Computed values

At the r²SCAN level, tetragonal Ga₄PtNi [P4/mmm] shows an orbital-resolved DOS at E_F for Ni 3d (eV⁻¹ per Ni atom) of 0.38, an orbital-resolved DOS at E_F for Pt 5d (eV⁻¹ per Pt atom) of 0.22, an orbital-resolved DOS at E_F for Ga 4s (eV⁻¹ per Ga atom) of 0.054 and an orbital-resolved DOS at E_F for Ga 4p (eV⁻¹ per Ga atom) of 0.31.